First-principles data

Sc$_3$BO$_6$ (Cmc2$_1$, #36)
functional: DFT-r2SCAN
remark: signs depend on the cell's orientation
piezoelectric strain coefficient d$_{15}$: 0.5 pC/N
piezoelectric strain coefficient d$_{24}$: -8.1 pC/N
piezoelectric strain coefficient d$_{31}$: -1.0 pC/N
piezoelectric strain coefficient d$_{32}$: -4.9 pC/N
piezoelectric strain coefficient d$_{33}$: 1.1 pC/N

SrLaFeSnO6 (Pc)
functional: r2SCAN+U and HSE06
remark: signs depend on the cell's orientation
piezoelectric strain coefficient d$_{31}$: -0.5 pC/N
piezoelectric strain coefficient d$_{32}$: 0.4 pC/N
piezoelectric strain coefficient d$_{33}$: 0.3 pC/N
piezoelectric strain coefficient d$_{35}$: -0.7 pC/N

hexagonal barium iodide
functional: r2SCAN+rVV10 and r2SCAN
remark: signs depend on the cell's orientation
piezoelectric strain coefficient d$_{11}$: -22.0 pC/N

ZnInAlSe$_4$ (I$\bar{4}$, #82)
functional: r2SCAN+rVV10 and r2SCAN
remark: signs depend on the cell's orientation
piezoelectric strain coefficient d$_{14}$: 5.2 pC/N
piezoelectric strain coefficient d$_{15}$: 0.1 pC/N
piezoelectric strain coefficient d$_{31}$: -0.3 pC/N
piezoelectric strain coefficient d$_{36}$: 5.0 pC/N

CrV$_2$MoO$_6$ (R3, #146)
functional: r2SCAN+U and HSE06
remark: signs depend on the cell's orientation
piezoelectric strain coefficient d$_{11}$: -1.0 pC/N
piezoelectric strain coefficient d$_{14}$: -2.1 pC/N
piezoelectric strain coefficient d$_{15}$: -2.0 pC/N
piezoelectric strain coefficient d$_{22}$: 0.3 pC/N
piezoelectric strain coefficient d$_{31}$: 1.0 pC/N
piezoelectric strain coefficient d$_{33}$: 0.4 pC/N

tin monoxide (SnO) (Pmn2$_1$, #31)
functional: r2SCAN+rVV10 and r2SCAN
remark: signs depend on the cell's orientation
piezoelectric strain coefficient d$_{15}$: -2.2 pC/N
piezoelectric strain coefficient d$_{24}$: 14.2 pC/N
piezoelectric strain coefficient d$_{31}$: 6.3 pC/N
piezoelectric strain coefficient d$_{32}$: 27.6 pC/N
piezoelectric strain coefficient d$_{33}$: -65.6 pC/N

ordered Hf$_{0.5}$Zr$_{0.5}$O$_2$ (P2$_1$, #4)
functional: DFT-r2SCAN
remark: signs depend on the cell's orientation
piezoelectric strain coefficient d$_{34}$: -3.4 pC/N
piezoelectric strain coefficient d$_{36}$: 0.3 pC/N

CuGa$_4$AlTe$_8$ (P$\bar{4}$2m, #111)
functional: r2SCAN+rVV10 and r2SCAN
remark: signs depend on the cell's orientation
piezoelectric strain coefficient d$_{14}$: -1.1 pC/N
piezoelectric strain coefficient d$_{36}$: -1.7 pC/N

SrWN3 (P1)
functional: DFT-r2SCAN
remark: signs depend on the cell's orientation
piezoelectric strain coefficient d$_{21}$: 2.3 pC/N
piezoelectric strain coefficient d$_{22}$: -8.9 pC/N
piezoelectric strain coefficient d$_{23}$: 0.5 pC/N
piezoelectric strain coefficient d$_{24}$: 7.7 pC/N
piezoelectric strain coefficient d$_{25}$: 1.1 pC/N
piezoelectric strain coefficient d$_{26}$: 5.3 pC/N

GeAsP (P2$_1$, #4)
functional: r2SCAN+rVV10 and r2SCAN
remark: signs depend on the cell's orientation
piezoelectric strain coefficient d$_{14}$: 4.8 pC/N
piezoelectric strain coefficient d$_{16}$: -0.2 pC/N
piezoelectric strain coefficient d$_{21}$: 0.3 pC/N
piezoelectric strain coefficient d$_{22}$: 0.0 pC/N
piezoelectric strain coefficient d$_{23}$: -3.3 pC/N
piezoelectric strain coefficient d$_{25}$: 6.0 pC/N

YBi2MnO6 (P1)
functional: r2SCAN+U and HSE06
remark: signs depend on the cell's orientation
piezoelectric strain coefficient d$_{21}$: 7.6 pC/N
piezoelectric strain coefficient d$_{22}$: 14.8 pC/N
piezoelectric strain coefficient d$_{23}$: -8.9 pC/N
piezoelectric strain coefficient d$_{24}$: 2.0 pC/N
piezoelectric strain coefficient d$_{25}$: 10.2 pC/N
piezoelectric strain coefficient d$_{26}$: -17.5 pC/N

ZnInF$_4$ (P1, #1)
functional: DFT-r2SCAN
remark: signs depend on the cell's orientation
piezoelectric strain coefficient d$_{31}$: -0.8 pC/N
piezoelectric strain coefficient d$_{32}$: 1.1 pC/N
piezoelectric strain coefficient d$_{33}$: -0.2 pC/N
piezoelectric strain coefficient d$_{34}$: 1.1 pC/N
piezoelectric strain coefficient d$_{35}$: -2.3 pC/N
piezoelectric strain coefficient d$_{36}$: -1.6 pC/N

Gd3Y13O24 (P1)
functional: r2SCAN and HSE06
remark: signs depend on the cell's orientation
piezoelectric strain coefficient d$_{11}$: 0.1 pC/N
piezoelectric strain coefficient d$_{12}$: 0.0 pC/N
piezoelectric strain coefficient d$_{13}$: 0.0 pC/N
piezoelectric strain coefficient d$_{14}$: 0.0 pC/N
piezoelectric strain coefficient d$_{15}$: -0.1 pC/N
piezoelectric strain coefficient d$_{16}$: 0.1 pC/N

ZnMnWO$_6$ (P4$_2$nm, #102)
functional: r2SCAN+U and HSE06
remark: signs depend on the cell's orientation
piezoelectric strain coefficient d$_{15}$: 6.7 pC/N
piezoelectric strain coefficient d$_{31}$: 1.5 pC/N
piezoelectric strain coefficient d$_{33}$: -0.2 pC/N

AgBi$_5$Se$_8$ (F$\bar{4}$3m, #216)
functional: r2SCAN+rVV10 and r2SCAN
remark: signs depend on the cell's orientation
piezoelectric strain coefficient d$_{14}$: -1.7 pC/N

RbGa$_3$(SeO$_3$)$_2$F$_6$ (P6$_3$mc, #186)
functional: DFT-r2SCAN
remark: signs depend on the cell's orientation
piezoelectric strain coefficient d$_{15}$: 12.3 pC/N
piezoelectric strain coefficient d$_{31}$: 0.8 pC/N
piezoelectric strain coefficient d$_{33}$: 2.1 pC/N

zinc sulfide (ZnS) (P6$_3$mc, #186)
functional: DFT-r2SCAN
remark: signs depend on the cell's orientation
piezoelectric strain coefficient d$_{15}$: -2.5 pC/N
piezoelectric strain coefficient d$_{31}$: -0.8 pC/N
piezoelectric strain coefficient d$_{33}$: 1.6 pC/N

Cu$_2$BeSnTe$_4$ (I$\bar{4}$, #82)
functional: r2SCAN+rVV10 and r2SCAN
remark: signs depend on the cell's orientation
piezoelectric strain coefficient d$_{14}$: 0.5 pC/N
piezoelectric strain coefficient d$_{15}$: -1.6 pC/N
piezoelectric strain coefficient d$_{31}$: -0.5 pC/N
piezoelectric strain coefficient d$_{36}$: -2.4 pC/N

SrCaZnAsP (Cmc2$_1$, #36)
functional: DFT-r2SCAN
remark: signs depend on the cell's orientation
piezoelectric strain coefficient d$_{15}$: 4.3 pC/N
piezoelectric strain coefficient d$_{24}$: 11.9 pC/N
piezoelectric strain coefficient d$_{31}$: 1.6 pC/N
piezoelectric strain coefficient d$_{32}$: 15.7 pC/N
piezoelectric strain coefficient d$_{33}$: -24.8 pC/N

BaCuAsS$_4$ (I$\bar{4}$, #82)
functional: r2SCAN+rVV10 and r2SCAN
remark: signs depend on the cell's orientation
piezoelectric strain coefficient d$_{14}$: -3.6 pC/N
piezoelectric strain coefficient d$_{15}$: -12.6 pC/N
piezoelectric strain coefficient d$_{31}$: -2.9 pC/N
piezoelectric strain coefficient d$_{36}$: -14.3 pC/N

Zr$_2$Ru$_3$Sb$_2$ (R3m, #160)
functional: DFT-r2SCAN
remark: signs depend on the cell's orientation
piezoelectric strain coefficient d$_{15}$: 2.5 pC/N
piezoelectric strain coefficient d$_{22}$: 1.8 pC/N
piezoelectric strain coefficient d$_{31}$: -0.2 pC/N
piezoelectric strain coefficient d$_{33}$: 0.1 pC/N

GaPTeSe$_3$ (P1, #1)
functional: r2SCAN+rVV10 and r2SCAN
remark: signs depend on the cell's orientation
piezoelectric strain coefficient d$_{11}$: 4.5 pC/N
piezoelectric strain coefficient d$_{12}$: 0.4 pC/N
piezoelectric strain coefficient d$_{13}$: -3.6 pC/N
piezoelectric strain coefficient d$_{14}$: 4.4 pC/N
piezoelectric strain coefficient d$_{15}$: 4.9 pC/N
piezoelectric strain coefficient d$_{16}$: -0.7 pC/N

TiVO$_4$ (Cm, #8)
functional: r2SCAN+U and HSE06
remark: signs depend on the cell's orientation
piezoelectric strain coefficient d$_{11}$: 2.4 pC/N
piezoelectric strain coefficient d$_{12}$: -1.7 pC/N
piezoelectric strain coefficient d$_{13}$: -0.8 pC/N
piezoelectric strain coefficient d$_{15}$: -0.9 pC/N
piezoelectric strain coefficient d$_{24}$: -5.7 pC/N
piezoelectric strain coefficient d$_{26}$: -17.9 pC/N

Ni2FeGeO6 (P1)
functional: r2SCAN+U and HSE06
remark: signs depend on the cell's orientation
piezoelectric strain coefficient d$_{11}$: -2.5 pC/N
piezoelectric strain coefficient d$_{12}$: 2.5 pC/N
piezoelectric strain coefficient d$_{13}$: 0.6 pC/N
piezoelectric strain coefficient d$_{14}$: 0.0 pC/N
piezoelectric strain coefficient d$_{15}$: 13.3 pC/N
piezoelectric strain coefficient d$_{16}$: 4.6 pC/N

V9S8 (P1)
functional: r2SCAN+U and HSE06
remark: signs depend on the cell's orientation
piezoelectric strain coefficient d$_{11}$: 3.8 pC/N
piezoelectric strain coefficient d$_{12}$: -2.1 pC/N
piezoelectric strain coefficient d$_{13}$: -1.1 pC/N
piezoelectric strain coefficient d$_{14}$: 12.5 pC/N
piezoelectric strain coefficient d$_{15}$: -13.1 pC/N
piezoelectric strain coefficient d$_{16}$: -6.1 pC/N

titanium disulfide (TiS$_2$) (P6$_3$mc, #186)
functional: r2SCAN+rVV10 and r2SCAN
remark: signs depend on the cell's orientation
piezoelectric strain coefficient d$_{15}$: -2.6 pC/N
piezoelectric strain coefficient d$_{31}$: 0.1 pC/N
piezoelectric strain coefficient d$_{33}$: 3.5 pC/N

NaI$_3$O$_8$ (P$\bar{4}$, #81)
functional: DFT-r2SCAN
remark: signs depend on the cell's orientation
piezoelectric strain coefficient d$_{14}$: -69.4 pC/N
piezoelectric strain coefficient d$_{15}$: -26.8 pC/N
piezoelectric strain coefficient d$_{31}$: -18.6 pC/N
piezoelectric strain coefficient d$_{36}$: -22.5 pC/N

SrBPO5 (P3121)
functional: DFT-r2SCAN
remark: signs depend on the cell's orientation
piezoelectric strain coefficient d$_{11}$: 1.9 pC/N
piezoelectric strain coefficient d$_{14}$: -1.9 pC/N

Cu$_2$ZnSnSeS$_3$ (P1, #1)
functional: DFT-r2SCAN
remark: signs depend on the cell's orientation
piezoelectric strain coefficient d$_{21}$: -0.7 pC/N
piezoelectric strain coefficient d$_{22}$: 0.2 pC/N
piezoelectric strain coefficient d$_{23}$: 0.0 pC/N
piezoelectric strain coefficient d$_{24}$: 1.2 pC/N
piezoelectric strain coefficient d$_{25}$: 3.1 pC/N
piezoelectric strain coefficient d$_{26}$: -0.3 pC/N

CaLa$_2$HfO$_6$ (R3, #146)
functional: DFT-r2SCAN
remark: signs depend on the cell's orientation
piezoelectric strain coefficient d$_{11}$: -0.6 pC/N
piezoelectric strain coefficient d$_{14}$: -0.5 pC/N
piezoelectric strain coefficient d$_{15}$: -9.1 pC/N
piezoelectric strain coefficient d$_{22}$: -0.9 pC/N
piezoelectric strain coefficient d$_{31}$: 1.5 pC/N
piezoelectric strain coefficient d$_{33}$: -19.0 pC/N

ordered In$_{0.5}$Ga$_{1.5}$O$_3$ (Cm, #8)
functional: DFT-r2SCAN
remark: signs depend on the cell's orientation
piezoelectric strain coefficient d$_{11}$: -5.7 pC/N
piezoelectric strain coefficient d$_{12}$: -10.4 pC/N
piezoelectric strain coefficient d$_{13}$: -0.7 pC/N
piezoelectric strain coefficient d$_{15}$: 12.4 pC/N
piezoelectric strain coefficient d$_{24}$: 41.2 pC/N
piezoelectric strain coefficient d$_{26}$: -5.4 pC/N

Ba2TmInSe5 (Cmc21)
functional: r2SCAN+rVV10 and r2SCAN
remark: signs depend on the cell's orientation
piezoelectric strain coefficient d$_{15}$: 1.2 pC/N
piezoelectric strain coefficient d$_{24}$: 5.6 pC/N
piezoelectric strain coefficient d$_{31}$: -1.1 pC/N
piezoelectric strain coefficient d$_{32}$: 5.4 pC/N
piezoelectric strain coefficient d$_{33}$: -0.5 pC/N